Simulation summary

SiHCl* dissociation into SiCl* and H* on the Si-terminated C49-TiSi2(021) surface (a < c < b) by optB88-vdW//rev-vdW-DF2 (remark: not checked against measurements) -> reaction energy relative to isolated adsorbed species, without coadsorbate interactions -0.36 eV
the reaction Ir(EtCp)* + O* → Ir* + cyclo[C(CH2CH3)(O)CHCHCHCH]* on Ir(111) by r2SCAN+rVV10//rev-vdW-DF2 (remark: this method puts whole depositions too far uphill) -> reaction energy relative to isolated adsorbed species, without coadsorbate interactions 1.20 eV
reaction CoCp(CO)2* → CoCp(CO)* + CO* on Co(0001) by r2SCAN+rVV10//rev-vdW-DF2 (remark: this method puts whole depositions too far uphill; its magnetic state may differ from rev-vdW-DF2's) -> reaction energy relative to isolated adsorbed species, without coadsorbate interactions -0.15 eV
a-SiO2 (4.1 OH/nm²), reaction O-H* + SiCl4 → O-SiCl3* + HCl, simulation cell cross-section 1.45 nm² by ωB97M-V//r2SCAN+rVV10 (remark: not checked against measurements; one patch of a glass that a learned potential made; the slab has a lower form) -> reaction energy to the adsorbed products, relative to the separated reactants -0.69 eV, net reaction energy with reactants and products at infinite separation -0.38 eV, product desorption energy 0.31 eV
H2O* dissociation to OH* + H* on Cl/Rh(111) with 7.0 Cl atoms/nm², cell cross-section 1.01 nm^2 by optB88-vdW//rev-vdW-DF2 (remark: not checked against measurements) -> reaction energy relative to isolated adsorbed species, without coadsorbate interactions 1.03 eV
clean Ru(0001) surface, reaction HfCp(OMe)3 → Hf(C5H5)(OMe)2* + OMe* (HfCp(OMe)3 = (cyclopentadienyl)trimethoxohafnium) at a full inhibitor layer of (dimethylamino)trimethylsilane (bound by SiMe3(NMe2) → SiC5H14N* + ½ H2; 1.9 per nm²), simulation cell cross-section 1.57 nm² by optB88-vdW//r2SCAN+rVV10 (remark: not checked against measurements; the inhibitors move aside, over an unknown barrier) -> reaction energy to the adsorbed products, relative to the separated reactants -0.30 eV
H-covered Si(001)-2×1, with its top three layers of Ge, reaction H* + H* → H2(g) (recombinative desorption) at neighbouring atoms of two dimers in one row (Ge-H and Ge-H), periodic surface cell, 2.36 nm² by rev-vdW-DF2//r2SCAN+rVV10 (remark: not checked against measurements) -> reaction energy to the separated products 1.20 eV
amorphous MoO3 with 4.1 OH per nm² (a model of molybdenum's native oxide), reaction AcOH → OAc* + H* (by O-H scission; AcOH = acetic acid), 1.46 nm² cell by r2SCAN+rVV10 (remark: not checked against measurements; one patch of a glass that a learned potential made) -> reaction energy to the adsorbed products, relative to the separated reactants -0.59 eV
a-Al2O3 (7.2 OH/nm²), reaction RuCp2 → Ru(C5H5)* + C5H5* (RuCp2 = bis(cyclopentadienyl)ruthenium), simulation cell cross-section 1.11 nm² by HSE06-D3(BJ)//r2SCAN+rVV10 (remark: not checked against measurements; one patch of a glass that a learned potential made; the slab has a lower form) -> reaction energy before product desorption, relative to the separated reactants, with the surface annealed 1.96 eV
Si(100)-(2×1) surface with every surface dimer terminated by one H per atom, etch step (*Si)2Si(OH)2 + H2O2(g) → (*Si)Si(OH)3 + *Si(OH) (H2O2 breaking the Si-Si back bond; once the site has reacted with 1 H2O), 1.18 nm^2 surface supercell by ωB97M-V//r2SCAN+rVV10 (remark: not checked against measurements) -> reaction energy from the separated reactants to the product -5.13 eV
(0001) surface of LaF3, ligand transfer F* + SiCl4 → Cl* + SiFCl3, which hands Cl to a top La atom (originally bonded to 9 F; already with 2 Cl in place of as many F), 1.33 nm^2 surface supercell by r2SCAN+rVV10 (remark: not checked against measurements; other bonds change too) -> reaction energy ΔE = E(separated products) − E(separated reactants) -0.59 eV, reaction energy before product desorption, relative to the separated reactants -1.26 eV, desorption energy (E_des) of the gas-phase product 0.67 eV
reaction MoO2(acac)2* + O* → MoO2(CH3C(O)CHC(CH2)O)(acac)* + OH* on Mo(321), acac: acetylacetonate by r2SCAN+rVV10//rev-vdW-DF2 (remark: this method puts whole depositions too far uphill) -> reaction energy relative to isolated adsorbed species, without coadsorbate interactions -1.22 eV
amorphous Si3N4 with 4.3 NH2 and 4.3 NH per nm², reaction [C2H2N3]* + Ru(tmm)(CO)3 → [C2H2N3]Ru(tmm)(CO)2* + CO (Ru(tmm)(CO)3 = tricarbonyl(trimethylenemethane)ruthenium) at a full inhibitor layer of 1,2,4-triazole (bound by triazole + NH2* → C2H2N3* + NH3; 3.4 per nm²), less one molecule per cell,, 1.16 nm² cell by HSE06-D3(BJ)//r2SCAN+rVV10 (remark: not checked against measurements; its edge-sharing tetrahedra may be unusually reactive; one patch of a glass that a learned potential made; the slab has a lower form) -> reaction energy to the adsorbed products, relative to the separated reactants 0.14 eV
AlH2Br* → AlHBr* + H* on W(110) by rev-vdW-DF2 (remark: this method puts whole depositions too far uphill) -> reaction energy relative to isolated adsorbed species, without coadsorbate interactions -0.19 eV
the reaction Mo(HBr)NBr* → MoNBr* + HBr* on Mo/N-terminated β-Mo2N(001) by r2SCAN+rVV10//rev-vdW-DF2 (remark: this method puts whole depositions too far uphill) -> reaction energy relative to isolated adsorbed species, without coadsorbate interactions -0.17 eV
reaction Al(CH3)2(Cp)* → Al(CH3)(Cp)* + CH3* on Al/Rh-terminated RhAl(110) by RPBE//rev-vdW-DF2 (remark: this method puts whole depositions too far uphill) -> reaction energy relative to isolated adsorbed species, without coadsorbate interactions -0.23 eV
clean Si(001)-2×1, with its top layer of Ge, reaction In (adatom) + Ge (top layer) → In (top layer) + Ge (adatom) (an adatom's exchange into the top layer), 2.36 nm² cell by rev-vdW-DF2//r2SCAN+rVV10 (remark: not checked against measurements) -> reaction energy 1.05 eV, reaction energy for forming the product at the most favorable site found 0.78 eV
N(CH3)2* + N2H4* → HN(CH3)2* + NH2NH* on TiN(100) (N/Ti termination) by r2SCAN+rVV10//rev-vdW-DF2 (remark: not checked against measurements) -> reaction energy relative to isolated adsorbed species, without coadsorbate interactions -0.29 eV
Al(C2H5)Cl2(ads) → AlCl2(ads) + C2H5(ads) on RuAl(100) with Al termination by optB88-vdW//rev-vdW-DF2 (remark: this method puts whole depositions too far uphill) -> reaction energy relative to isolated adsorbed species, without coadsorbate interactions 0.66 eV
the reaction CH3C(CH2)NC(CH3)NC(CH2)CH3* → CH3C(CH2)NC(CH3)NCCH3* + CH2* on Ni-terminated δ-Ni2Si(100) (axes b < a < c) by r2SCAN+rVV10//rev-vdW-DF2 (remark: not checked against measurements) -> reaction energy relative to isolated adsorbed species, without coadsorbate interactions 1.19 eV
a-HfO2 (6.7 OH/nm²), reaction O-H* + Hf(MeCp)2Me(OMe) → O-Hf(MeCp)2(OMe)* + CH4 (Hf(MeCp)2Me(OMe) = methoxo(methyl)bis(methylcyclopentadienyl)hafnium) at a full inhibitor layer of aniline (bound by aniline + OH* → C6H6N* + H2O; 4.2 per nm²), less one molecule per cell,, simulation cell cross-section 1.19 nm² by optB88-vdW//r2SCAN+rVV10 (remark: not checked against measurements; a surface atom is drawn up, over an unknown barrier; one patch of a glass that a learned potential made) -> reaction energy to the adsorbed products, relative to the separated reactants -1.00 eV, net reaction energy with reactants and products at infinite separation -1.04 eV
the reaction CH2NH* → CHNH* + H* on Si-terminated tetragonal MoSi2(112) by rev-vdW-DF2 (remark: not checked against measurements) -> reaction energy relative to isolated adsorbed species, without coadsorbate interactions 0.31 eV
dissociation of adsorbed CH3C(C)CH2 into CH3C(C)CH* and H* on Si-terminated TaSi2(10-12) by r2SCAN+rVV10//rev-vdW-DF2 (remark: not checked against measurements; the surface itself rearranges) -> reaction energy relative to isolated adsorbed species, without coadsorbate interactions -0.42 eV
Al(CH3O)(CH3)2(ads) → Al(CH3O)(CH3)(ads) + CH3(ads) on Al3Ta(110) with Al termination by RPBE//rev-vdW-DF2 (remark: this method puts whole depositions too far uphill) -> reaction energy relative to isolated adsorbed species, without coadsorbate interactions 0.06 eV
dissociation of adsorbed CH3N into CH2N* and H* on Si-terminated NbSi2(10-12) by r2SCAN+rVV10//rev-vdW-DF2 (remark: not checked against measurements; the surface itself rearranges) -> reaction energy relative to isolated adsorbed species, without coadsorbate interactions 0.27 eV
SiHN(C(CH3)(NCH(CH3)2))(CH(CH3)2)* → iPr-amd* + SiH* on the Ni/Si-terminated NiSi(111) surface, iPr-amd: N,N'-diisopropylacetamidinate by r2SCAN+rVV10//rev-vdW-DF2 (remark: not checked against measurements; the surface itself rearranges) -> reaction energy relative to isolated adsorbed species, without coadsorbate interactions -0.86 eV
surface step SiO(ads) → O(ads) + Si(ads) on Mo5Si3(110) with Si termination by RPBE//rev-vdW-DF2 (remark: not checked against measurements) -> reaction energy relative to isolated adsorbed species, without coadsorbate interactions -0.26 eV